HSE06 with spin-orbit coupling predicts that BaCdSbP (I4/mmm) has a signed inversion gap at the HSE06 level (positive if normal, negative if inverted) of 0.59 eV, a HSE06 band gap including spin–orbit coupling of 0.00 eV and a topological bandgap Eg,topo (HSE06) of 0.00 eV.